## Be₄N₅Re (Cc, No. 9)
DD-r²SCANH with spin-orbit coupling results
calculated band gap: 2.64 eV

## BeKP (P2₁3, No. 198)
r2SCAN meta-GGA results
formation energy: -0.37 eV per atom